Simulation summary

r2SCAN+rVV10 gives Ho-doped m-Hf<sub>0.5</sub>Zr<sub>0.5</sub>O<sub>2</sub> (P21/c), 6.25 cat% Ho, with 1.56% compensating O vacancies (stress-free, one quasi-random Hf15Zr15Ho2O63 cell) a mean Born dynamical charge of Ho of 3.89 e, a mean Born dynamical charge of Hf of 5.14 e, a mean Born dynamical charge of Zr of 5.23 e and a mean Born dynamical charge of O of -2.59 e.